Computed values

Within DFT-r2SCAN, TaNiSi (10$\bar{1}$1) (#166) (9.9 Å film) is found to have a work function φ of 4.75 eV.
Within PET-OMAD-S (machine-learned potential), TaV$_5$C$_6$ (010) (#12) (13.3 Å film) is found to have a surface energy σ of 3.22 J/m^2.